Q: What does r2SCAN on HSE06 geometries give for a vacancy of O next to interstitial H in hexagonal La2O3 in P-3m1 (charge -3, spin 1, on the O site with 4 La at a mean 2.39 Å, about C3v symmetry, nucleus: La with 1 H at 2.29 Å and 6 O at 2.39 to 3.01 Å, with the most spin, mean of 3 alike) (remark: hardly checked against measurements for such a metal; not fully relaxed; the orbital term is left out, and may be large; the isotropic part lacks core polarization)?
A: The isotropic part of the ¹³⁹La hyperfine tensor is 79.0 MHz and the ¹³⁹La dipolar hyperfine term A_dip (A∥ = A_iso + 2A_dip) is -4.88 MHz.